First-principles data

Q: What does GGA-PBE give for CdCuW2O8 in P2 (remark: doubtful)?
A: The magnetization M is 0.08 μB per atom.